DFT results

Ta3SbS10 (P4mm) by DFT-LDA -> DOS near E_F (about ±0.4 eV) 0.288 states/eV per atom
RuCoNiAl6 (P3m1) by SCAN -> DOS near E_F (about ±0.4 eV) 0.488 states/eV per atom
Mn2PtGa (Pmmm) by r2SCAN meta-GGA -> DOS near E_F (about ±0.4 eV) 0.480 states/eV per atom, maximum site-projected spin moment 3.677 Bohr magnetons
NbTi3O8 (P2/m) by GGA-PBE (remark: doubtful) -> DOS near E_F (about ±0.4 eV) 0.344 states/eV per atom